Calculated properties

1. NaCaP (P-62m): HSE06@PBE calculated smallest direct gap 2.287 eV